Calculated properties

Calculations on a defect pair of vanadium at the Si position and Be at the Si position in 4H-silicon carbide (space group P63mc, #186) (4H polytype, charge 0, spin 1/2, on the hexagonal site of Si and the quasi-cubic site of Si, about C1 symmetry, nucleus: V with 4 C at 1.85 to 1.97 Å, part of the defect, 4.45 Å from the atom with the most spin) with DD-PBE0 on HSE06 geometries yield a net spin on the atom (in its Voronoi cell) of 0.011 electrons.